r²SCAN predicts that RbLiSe2O7 (P-1) has a net magnetization of 0.00 μB per atom.
r2SCAN+rVV10 predicts that intermetallic LaNi4Pt (Cmmm) has a net magnetization of 0.29 μB per atom.
r2SCAN+U gives Ti2Si2O7 (C2/m) a net magnetization of 0.00 μB per atom.
r²SCAN predicts that cubic perovskite SrSiO3 has a net magnetization of 0.00 μB per atom.
optB86b-vdW gives the silver bismuth oxide AgBiO2 (P21/m) a net magnetization of 0.00 μB per atom.
r²SCAN gives Mg4In (P21/m) a net magnetization of 0.00 μB per atom.
HSE06 predicts that spinel CdFe2O4 (Fd-3m) has a net magnetization of 0.00 μB per atom.
r²SCAN predicts that the strontium gallium sulfide SrGa2S4 (Cccm) has a net magnetization of 0.00 μB per atom.
r²SCAN gives BiTeSe (C2/m) a net magnetization of 0.00 μB per atom.
r²SCAN gives Ni3Sn-type ZrNi3 a net magnetization of 0.00 μB per atom.
r²SCAN gives MoNCl3 (P-1) a net magnetization of 0.00 μB per atom.
optB86b-vdW gives AlSbO3 (R-3) a net magnetization of 0.00 μB per atom.
HSE06 predicts that the strontium lanthanum bismuth oxide Sr2LaBiO6 (P21/c) has a net magnetization of 0.00 μB per atom.
r2SCAN+U gives the neodymium nickel manganese oxide Nd2NiMnO6 (P21/c) (remark: 4f moments left out) a net magnetization of 0.50 μB per atom.
r2SCAN+rVV10 predicts that the lead bismuth sulfide PbBi2S4 (R-3m) has a net magnetization of 0.00 μB per atom.
r2SCAN+U predicts that K2Fe4O7 (P-31m) has a net magnetization of 0.00 μB per atom.
r²SCAN predicts that the americium cobalt aluminum germanide Am2CoAl4Ge2 (I4/mmm) has a net magnetization of 0.00 μB per atom.
r2SCAN+rVV10 predicts that Tl2BiSbTe4 (P2/m) has a net magnetization of 0.00 μB per atom.
r2SCAN+rVV10 predicts that Ba2InO4 (I4/mmm) has a net magnetization of 0.14 μB per atom.
HSE06+D3 gives W7MoS16 (P-6m2) a net magnetization of 0.00 μB per atom.
r2SCAN+U predicts that Sr16Co7InNb8O48 (Fm-3m) has a net magnetization of 0.00 μB per atom.
r2SCAN+rVV10 predicts that K4SrI6 (R-3c) has a net magnetization of 0.00 μB per atom.
r²SCAN gives Th5NiBi3 (P63/mcm) a net magnetization of 0.00 μB per atom.
SCAN predicts that Ba2MnTe3 (Pnma) has a net magnetization of 0.00 μB per atom.
r2SCAN+rVV10 gives BaSb2O6 (P-31m) a net magnetization of 0.00 μB per atom.
r²SCAN gives LiLaAuGe2 (I-4m2) a net magnetization of 0.00 μB per atom.
r²SCAN gives Mg16Cr7N24Se (Pm) (remark: the magnetic order is undecided) a net magnetization of 0.17 μB per atom.
r²SCAN predicts that the hafnium boride HfB (R-3m) has a net magnetization of 0.00 μB per atom.
PBEsol gives rock-salt MgS (Fm-3m) a net magnetization of 0.00 μB per atom.
r²SCAN predicts that CuAl (P4/nmm) has a net magnetization of 0.00 μB per atom.
r²SCAN predicts that intermetallic LiZrPd6 (P4/mmm) has a net magnetization of 0.00 μB per atom.
r²SCAN predicts that the calcium gallium oxide CaGa4O7 (C2/c) has a net magnetization of 0.00 μB per atom.